DFT results

Within r²SCAN+rVV10, SrWN3 [P21/c] is found to have a formation energy from the elements of -0.7 eV/atom.

Within r²SCAN+rVV10, monoclinic sodium antimony disulfide [No. 15] is found to have a formation energy from the elements of -0.8 eV/atom.